Computed values

free-standing (001) slab of tetragonal (P42/nmc) HfO2 with 2 cation layers, Miller indices referred to a 3.6 × 3.6 × 5.2 Å cell, 2 H2O adsorbed per 25 Å² surface cell on each side / LDA on r2SCAN+rVV10 geometries (remark: not checked against measurements; the film left that phase as it relaxed, and what it became depends on the search; sensitive to the arrangement of H) / absolute vacuum-level difference between the two surfaces: 0.01 eV